First-principles data

formula & symmetry & method & bulk elastic modulus [GPa] \\
\hline
bismuth orthotantalate & Cmc2$_1$, No. 36 & DFT-r2SCAN & 87 \\